DFT results

| Compound | Symmetry | Functional | Remark | Second-order elastic constant C11 [GPa] | Second-order elastic constant C12 [GPa] | Second-order elastic constant C13 [GPa] | Second-order elastic constant C33 [GPa] | Second-order elastic constant C44 [GPa] |
|---|---|---|---|---|---|---|---|---|
| Ta8Pb | I4/mmm | r²SCAN | doubtful: the cell is unstable against strain in DFT | 175.5 | 210.7 | 158.3 | 245.9 | 83.80 |